CaTi2Ga4 (I4/mmm)
functional: HSE03
calculated bandgap: 0.00 eV

Sn4TeS7 (Fmm2)
functional: HISS
calculated bandgap: 1.43 eV